First-principles data

Task: estimate the N12-SX result for Cs2CrF6 (space group Fm-3m).
Answer: net magnetization 0.22 μB/atom